| formula | system | theory | remark | density of electronic states g(E) within roughly 0.4 eV on either side of the Fermi level [states/eV per atom] |
|---|---|---|---|---|
| CsCl-type cobalt monoaluminide | B_Al, 6.25% B-doped | HSE12 | doubtful: the k-mesh, or the interpolation on it, may be too coarse | 0.226 |